- SrHg2F4 in R-3m: r²SCAN formation energy -2.54 eV/atom
- monoclinic Nb3K3RbSbO12 in Cm: r²SCAN formation energy -2.50 eV/atom